When a Ga atom (bonded to 5 O; 3.59 Å from the defect) at interstitial H (charge -1; as a hydroxyl; nearest metals Zn at 2.4 Å, In at 2.7 Å, Zn at 2.8 Å, In at 2.9 Å and In at 2.9 Å) in reduced-density amorphous InGaZnO4 (ρ = 5.24 g cm⁻³) is calculated with HSE06 on r2SCAN geometries (remark: such values missed their lab check; a learned potential made the glass; it may ionize in a larger cell; metals trap two of the electrons, and in HSE06 such forms are almost never as stable as charge +1), the C_Q(⁷¹Ga) is 13.5 MHz. When a Ga atom (with a share of the trapped electrons; neighbours O at 1.87 and 1.91 Å; H at 1.66 Å; nearest metal Ga at 2.41 Å; 1.66 Å from the defect) at an O vacancy holding one H (charge -1; as H on metal; the missing O was bonded to 4 Ga; nearest metals Ga at 1.9 Å, Ga at 2.1 Å, Ga at 2.2 Å, Ga at 2.3 Å and Ga at 3.2 Å) in Ga2O3 in the amorphous phase is calculated with LAK on r2SCAN geometries (remark: such values missed their lab check; a learned potential made the glass; metals trap two of the electrons, and in HSE06 such forms are almost never as stable as charge +1), the C_Q(⁷¹Ga) is -22.3 MHz and the EFG asymmetry parameter η is 0.79. We ran LAK on r2SCAN geometries on a Ga atom (bonded to 4 O; 3.76 Å from the defect) at interstitial H (charge -1; as H on metal; nearest metals Zn at 1.5 Å, Ga at 2.1 Å, In at 2.6 Å, In at 3.2 Å and Ga at 3.5 Å) in a-InGaZnO (In:Ga:Zn = 2:1:1) (remark: such values missed their lab check; a learned potential made the glass; usually not the lowest form at this charge) and found that its C_Q(⁷¹Ga) is 18.7 MHz. When a Ga atom (bonded to 4 O; 2.91 Å from the defect) at an O vacancy holding two H (charge 0; as two H on metals; the missing O was bonded to 3 In and 1 Zn; nearest metals In at 2.1 Å, Zn at 2.3 Å, In at 2.5 Å, In at 2.6 Å and Zn at 3.4 Å) in a-InGaZnO (In:Ga:Zn = 1:1:2) is calculated with LAK on r2SCAN geometries (remark: such values missed their lab check; a learned potential made the glass; includes a lasting rearrangement of the glass), the C_Q(⁷¹Ga) is 15.0 MHz.